Simulation summary

Formula; Symmetry; System; Method; Remark; Highest optical phonon frequency at Γ [cm⁻¹]
ZrSn2S5Se; Cm; -; rVV10; without LO-TO splitting; 314
HfZr5Rh4Cu2; I4mm; +3% biaxial strain in the (110) plane; r²SCAN; without LO-TO splitting; 220
Ba2 Cd1 H6; Fm-3m; -; r²SCAN; without LO-TO splitting; 1236
SnSi3; R-3m; +3% biaxial strain in the (0001) plane; r²SCAN; without LO-TO splitting; 481
Ca4 Pb1 Te5; I4/mmm; +5.4% shear strain between [100] and [001]; PBEsol; without LO-TO splitting; 185
Y2Ni2Cu; Immm; -; HSEsol; without LO-TO splitting; 209
Mg2Zn3S5; R3m; +3.38% shear strain between [1-100] and [11-20]; PBEsol; without LO-TO splitting; 393
Se1 Si2 Te1 Zr2; P4mm; -; PET-MAD-S 1.6 (machine-learned potential); without LO-TO splitting; 320
Ta3 W5; Im-3m; -; HSE12; without LO-TO splitting; 213
Cu4 K1 Nb2 S8 Tl1; Pm; +1% biaxial strain in the (100) plane; r²SCAN; without LO-TO splitting; 443
V2B3; Cmcm; +2% biaxial strain in the (001) plane, other dimensions held; MACE-MPA-0 (machine-learned potential); without LO-TO splitting; 882
Pb4CGe3; P3m1; -; PBEsol; without LO-TO splitting; 469
La3 O1 Sn1; Pm-3m; -0.8% biaxial strain in the (001) plane; LDA; without LO-TO splitting; 393
P1 Pd2 Sn1 Sr1; I4mm; -; r²SCAN; without LO-TO splitting; 246
Hg1 P2; Pna2₁; -; PBEsol; without LO-TO splitting; 457
Al2 Cu1 W1; P4/mmm; -; EAM (force field); "doubtful: it relaxed to a cell whose proportions differ from the given one's by over 8%; without LO-TO splitting"; 305